First-principles data

With PBEsol on HSE06 geometries, we obtain for a regular Si-Si bond with added F (charge -1; 1.0 Å into the Si from the interface; nearest its centre are F at 0.4 Å, Si at 2.1 Å and O at 2.5 Å) in a stack of Si4O5N2 on (001)-oriented Si (remark: atoms' shifts narrowly missed their lab check; one small model of the interface; atoms move off their sites; a bond of the stack has broken) an initial-state shift in the 2p binding energy of one silicon atom caused by the defect centered 4.2 Å away of -0.65 eV, an initial-state shift in the 1s binding energy of one oxygen atom caused by the defect centered 4.3 Å away of -0.26 eV, a defect-induced Si 2p XPS binding energy shift in the initial-state approximation for an atom located 5.0 Å from the center of the defect, ranked 3rd of the 3 types there in descending order of value of -0.48 eV, an initial-state Si 2p core-electron binding energy shift (ΔCEBE) induced by the defect on one atom lying 5.0 Å from its centre, the 2nd of 3 classes at that radius from highest to lowest value of -0.42 eV, an initial-state Si 2p BE shift due to the defect for the atom with the highest of 3 distinct values 5.0 Å from its center of 0.00 eV and an initial-state shift in the 1s binding energy of one nitrogen atom caused by the defect centered 5.3 Å away of -0.28 eV.
Calculations on a Si dangling bond (backed by three Si, a centre of the Pb family) (charge -1; 0.7 Å into the Si from the interface; nearest its centre are Si at 0.0 Å, Si at 2.3 Å and Si at 2.3 Å) in a stack of SiO2 on (111)-oriented Si with PBEsol on HSE06 geometries (remark: atoms' shifts narrowly missed their lab check; one small model of the interface) yield an initial-state shift in the 2p binding energy of one silicon atom caused by the defect centered 0.0 Å away of -0.98 eV, a defect-induced Si 2p XPS binding energy shift in the initial-state approximation, averaged over 2 atoms located 2.3 Å from the center of the defect of -0.47 eV, an initial-state shift in the 2p binding energy of one silicon atom caused by the defect centered 2.4 Å away of -0.49 eV, an initial-state shift in the 1s binding energy of one oxygen atom caused by the defect centered 3.2 Å away of -0.38 eV, an initial-state shift in the 1s binding energy of one oxygen atom caused by the defect centered 3.5 Å away of -0.39 eV and an initial-state shift in the 2p binding energy of one silicon atom caused by the defect centered 3.6 Å away of -0.35 eV.
Calculations on an O vacancy with added H (charge +1; 0.9 Å into the amorphous SiO2 from the interface at the Ga face (0001) of GaN; nearest its centre are H at 0.0 Å, Si at 1.6 Å and Ga at 1.9 Å) in a stack of SiO2 on the polar planes of GaN with PBEsol on HSE06 geometries (remark: atoms' shifts narrowly missed their lab check; one small model of the interface) yield an initial-state shift in the 2p binding energy of one silicon atom caused by the defect centered 1.6 Å away of 0.90 eV, an initial-state shift in the 2p binding energy of one gallium atom caused by the defect centered 1.9 Å away of 0.82 eV, an initial-state shift in the 1s binding energy of one oxygen atom caused by the defect centered 2.4 Å away of 0.69 eV, an initial-state shift in the 1s binding energy of one oxygen atom caused by the defect centered 2.5 Å away of 0.91 eV, an initial-state shift in the 1s binding energy of one oxygen atom caused by the defect centered 2.6 Å away of 0.96 eV and an initial-state shift in the 1s binding energy of one nitrogen atom caused by the defect centered 2.7 Å away of 1.16 eV.
With PBEsol on HSE06 geometries, we obtain for a Si dangling bond (backed by three Si) with added F (charge 0; 0.3 Å into the Si from the interface; nearest its centre are F at 0.8 Å, Si at 0.8 Å and Si at 2.7 Å) in a stack of Si2N2O on Si(001) (remark: atoms' shifts narrowly missed their lab check; one small model of the interface) an initial-state shift in the 2p binding energy of one silicon atom caused by the defect centered 4.1 Å away of 0.04 eV, an initial-state shift in the 1s binding energy of one nitrogen atom caused by the defect centered 4.1 Å away of -0.04 eV, an initial-state shift in the 2p binding energy of one silicon atom caused by the defect centered 4.2 Å away of 0.01 eV and an initial-state shift in the 2p binding energy of one silicon atom caused by the defect centered 4.3 Å away of -0.08 eV.
Calculations on an O vacancy (charge -2; 2.0 Å into the amorphous SiO2 from the interface; nearest its centre are Si at 1.1 Å, Si at 1.5 Å and O at 2.1 Å) in a stack of SiO2/4H-SiC(11-20) stack with PBEsol on HSE06 geometries (remark: atoms' shifts narrowly missed their lab check; one small model of the interface; its carriers may lie in a trap of the stack's own; the defect has rebonded away from its first site) yield an initial-state shift in the 2p binding energy of one silicon atom caused by the defect centered 1.1 Å away of -2.25 eV, an initial-state shift in the 2p binding energy of one silicon atom caused by the defect centered 1.5 Å away of -1.22 eV, an initial-state shift in the 1s binding energy of one oxygen atom caused by the defect centered 2.1 Å away of -2.48 eV, an initial-state shift in the 1s binding energy of one oxygen atom caused by the defect centered 2.2 Å away of -3.08 eV, an initial-state O 1s core-level shift (CLS) in binding energy due to the defect for a single atom at 2.5 Å from its centre (lower in value of 2 inequivalent sites there) of -1.21 eV and a change in O 1s binding energy on introducing the defect (initial-state model, single atom, higher in value of 2 kinds of site 2.5 Å from the defect centre) of -0.65 eV.
With PBEsol on HSE06 geometries, we obtain for interstitial H (charge +1; 6.8 Å into the Si from the interface; nearest its centre are H at 0.0 Å, Si at 1.6 Å and Si at 1.6 Å) in a stack of pseudomorphic Si0.5Ge0.5 on Si(001) (remark: atoms' shifts narrowly missed their lab check; one small model of the interface) a defect-induced Si 2p XPS binding energy shift in the initial-state approximation, averaged over 2 atoms located 1.6 Å from the center of the defect of 0.88 eV, a defect-induced Si 2p XPS binding energy shift in the initial-state approximation, averaged over 2 atoms located 3.0 Å from the center of the defect of 0.32 eV, a defect-induced Si 2p XPS binding energy shift in the initial-state approximation, averaged over 4 atoms located 3.1 Å from the center of the defect of 0.32 eV and a defect-induced Si 2p XPS binding energy shift in the initial-state approximation, averaged over 8 atoms located 4.0 Å from the center of the defect of 0.26 eV.
With PBEsol on HSE06 geometries, we obtain for a Si dangling bond (backed by two Si and one O) (charge +1; 1.0 Å into the Si from the Si/SiO2 interface at the channel's lower face; nearest its centre are Si at 0.0 Å, O at 1.6 Å and Si at 2.3 Å) in a stack of Hf0.5Zr0.5O2/SiO2/Si(001) (remark: atoms' shifts narrowly missed their lab check; one small model of the interface) an initial-state Si 2p core-level shift (CLS) in binding energy due to the defect for a single atom at 4.2 Å from its centre (lower in value of 2 inequivalent sites there) of 0.25 eV, a change in Si 2p binding energy on introducing the defect (initial-state model, single atom, higher in value of 2 kinds of site 4.2 Å from the defect centre) of 0.34 eV and an initial-state shift in the 1s binding energy of one oxygen atom caused by the defect centered 4.5 Å away of 0.25 eV.
Calculations on a Si vacancy (charge 0; 1.7 Å into the Si0.75Ge0.25 from the Si0.75Ge0.25/SiO2 interface at the channel's upper face; nearest its centre are O at 1.2 Å, Si at 2.1 Å and Ge at 2.2 Å) in a stack of HfO2/SiO2 bilayer on (001)-oriented Si0.75Ge0.25 epitaxially strained to the Si lattice with PBEsol on HSE06 geometries (remark: atoms' shifts narrowly missed their lab check; one small model of the interface; the alloy is an ordered stand-in; atoms move off their sites) yield a defect-induced initial-state Si 2p binding-energy shift averaged over 2 atoms 3.9 Å from the defect center (higher-valued of 2 site types at that distance) of -0.08 eV and a defect-induced Si 2p XPS binding energy shift in the initial-state approximation, averaged over 2 atoms located 4.0 Å from the center of the defect of -0.08 eV.